First-principles data

| Crystal | System | Theory | Remark | Stable charge across the gap of Si [e] |
|---|---|---|---|---|
| Si dangling bond (backed by two O and one Si) with P in place of the Si near the interface of SiO2 on Si(111) | depth in a-SiO2 = 1.4 Å, relative to interface 1 | r2SCAN | one site in one model; shallow levels aren't counted | 0.00 |
| vacant O site near the junction of HfSiO4 with the (001) surface of Si | amorphous HfSiO4 side, 5.6 Å from Si/HfSiO4 interface 1 at the upper Si(001) face, site with 1 Hf and 1 Si as bonded neighbors | HSE06 | one site in one model; shallow levels aren't counted | 0.00 |